[HSE06 on r2SCAN geometries] amorphous ternary oxide containing indium and zinc in a mole ratio of 1 to 1, In atom (neighbours O at 2.00, 2.13, 2.25 and 2.32 Å; H at 1.80 and 2.36 Å; nearest metal Zn at 2.96 Å; 1.8 Å from the defect) at an O vacancy holding two H (charge 0; as two H on metals; the missing O was bonded to 4 In; nearest metals In at 2.1 Å, In at 2.2 Å, In at 2.2 Å, In at 2.3 Å and Zn at 3.5 Å) (remark: such values missed their lab check, which had only other elements; a learned potential made the glass): quadrupole coupling constant C_Q of ¹¹⁵In = -413 MHz, quadrupolar asymmetry = 0.38
[DFT-r2SCAN] amorphous ternary oxide containing indium and gallium in a mole ratio of 2 to 1, O atom (bonded to 2 In and 1 Ga; 3.58 Å from the defect) at an O vacancy holding one H (charge +1; as H on metal; the missing O was bonded to 1 In and 2 Ga; nearest metals Ga at 2.1 Å, Ga at 2.5 Å, In at 3.1 Å, Ga at 3.2 Å and Ga at 3.6 Å) (remark: not checked against measurements; a learned potential made the glass; without the cell's charged background, about 0.2 eV higher per unit of positive charge; with the core hole its sign may differ): O 1s binding energy shift in the initial-state approximation, relative to the O mean in the pristine film = -0.45 eV, initial-state chemical shift of the O 1s XPS binding energy from the same atom's defect-free value = 0.06 eV
[r2SCAN+SOC] tetragonal Pd2LaGe2 [I4/mmm, tetragonal], r2SCAN-relaxed structure: areal ballistic conductance for transport normal to the (001) plane = 0.717 ×10¹⁵ S/m², areal ballistic conductance for transport normal to the (100) plane = 0.516 ×10¹⁵ S/m², areal ballistic conductance for transport normal to the (110) plane = 0.516 ×10¹⁵ S/m², areal ballistic conductance for transport normal to the (101) plane = 0.574 ×10¹⁵ S/m², areal ballistic conductance for transport normal to the (111) plane = 0.545 ×10¹⁵ S/m²
[DFT-r2SCAN] monoclinic ordered In0.125Al0.875N [Cm, monoclinic], Zr_Al center, atomically ordered alloy, substitution at the 4b Wyckoff site, 4 neighbouring N atoms, average site–N distance 1.90 Å: Bader charge of the Zr atom in charge state +1 = 2.31 e
[DFT-r2SCAN] SiO2/Si(001) (model 2), Si dangling bond (backed by three Si, a model of the Pb1 centre) near the interface, 1.1 Å from interface 2 on the Si side (remark: one site in one model; the same calculation in HSE06 failed its lab check): effective correlation energy U for defect charge q = 0 = 1.04 eV
[DFT-PBEsol] Sb5 supported on H-capped Si(111), with a single H atom per top-layer Si atom, minimum-energy configuration found, non-reacted with the surface (remark: the same calculation in r2SCAN+rVV10 missed its lab check; rests on an intact structure that is metastable against reacting with the surface): island binding energy per atom with respect to well-separated adatoms (> 0 if bound) = 2.37 eV, binding energy of one atom to the rest of the adsorbed cluster, relative to an isolated adatom (positive if bound) = 1.76 eV, binding energy per atom relative to free atoms (positive = bound) = 2.51 eV, binding energy relative to separate adsorbed clusters of 3 and 2 atoms (positive if bound) = 2.55 eV
[rev-vdW-DF2] Rh(CH2CHCHCH2)* + O* -> Rh(CH2CHCCH2)* + OH* on Rh (211): r(C···H) of the scissile bond in the transition structure = 1.46 Å, H-O bond length in the transition state (forming bond) = 1.18 Å, magnitude of the TS imaginary frequency with the slab atoms held fixed = 1317 cm-1, net adsorbate charge at the transition state from Bader analysis = -0.66 e, ΔZPE‡ (forward) = -0.20 eV
[PBEsol with a finer k-mesh on r2SCAN+rVV10 geometries] short-circuited Mo(111)/Pca2_1-Hf0.5Zr0.5O2(001)/Mo(111) heterostructure, 8 cation layers thick, ordered alloy, bcc Mo strained to match the film, abrupt interfaces, single domain, polarization referenced to cubic fluorite (remark: the same calculation in HSE06 missed its lab check; the electrode is strained by up to 6.3%; an electrode reconstructed): electron SBH at the interface on the tail side of the polarization vector = 1.19 eV, Φ_n (P pointing toward the interface) = 1.89 eV, hole injection barrier at the electrode from which the polarization points away = 2.87 eV, p-type Schottky barrier with polarisation pointing towards the interface = 2.17 eV
[harmonic transition-state theory on optB88-vdW//rev-vdW-DF2] elementary step CH3CHOH* + * → CH2CHOH* + H* on Ir(111) (remark: the same calculation in rev-vdW-DF2 missed its lab check on barriers): lg(k_fwd/s⁻¹) at 200 °C = 6.5, lg(k_fwd/s⁻¹) at 300 °C = 7.6, lg(k_fwd/s⁻¹) at 400 °C = 8.3, log10 of the reverse reaction rate per site in s⁻¹ at unit coverages and 300 °C = 5.9
[HSE06 on r2SCAN geometries] hexagonal gallium phosphide [P6_3mc, hexagonal], IDB* configuration of the (11-20) inversion domain boundary (remark: not checked against measurements): planar fault energy = 289 mJ/m²
[DFT-r2SCAN] tetragonal (P42/nmc) ZrO2 with La on 12.5% of the cation sites and compensating vacancies on 3.12% of the O sites, clamped to the polar phase's (001) plane at -2% biaxial strain, in its own lowest orientation, one quasi-random Zr28La4O62 cell (remark: not checked against measurements; the tetragonal cell is distorted, and is tetragonal only on average): shortest pseudocubic lattice parameter = 5.047 Å, b_pc (a_pc ≤ b_pc ≤ c_pc) = 5.190 Å, longest pseudocubic lattice constant = 5.294 Å
[optB88-vdW//r2SCAN+rVV10] amorphous SiO2 with 4.1 OH per 100 Å² of surface, reaction O-H* + Hf(NMe2)4 → O-Hf(NMe2)3* + HNMe2 (Hf(NMe2)4 = tetrakis(dimethylamido)hafnium) at a full inhibitor layer of bis(dimethylamino)dimethylsilane (bound by SiMe2(NMe2)2 + H* → SiC4H12N* + C2H7N; 2.1 per nm²), less one molecule per cell,, 1.45 nm² periodic slab model (remark: not checked against measurements; from a constrained structure, not a true saddle; one patch of a glass that a learned potential made; the reference layer relaxed to a lower form; the slab has a lower form): saddle-point energy relative to the isolated reactants = -0.90 eV, transition-state energy relative to the adsorbed state = 0.22 eV